Crystal & Theory & Remark & Minimum energy thermochemically required for the reaction at 0 K [eV] \\
\hline
dissociative electron ionisation of an isolated GeHCl molecule giving neutral GeH, Cl⁺ and 2 outgoing electrons & CCSD(T)//ωB97X-D3(BJ) & not checked against measurements & 16.88 \\